First-principles data

Calculations on triclinic AgMgBe2AlTe5 in No. 1 with r²SCAN+rVV10 yield a magnetic moment per atom of 0.00 μ_B/atom. With HSE06, we obtain for tetragonal SnGe2Si in No. 122 a magnetic moment per atom of 0.00 μ_B/atom.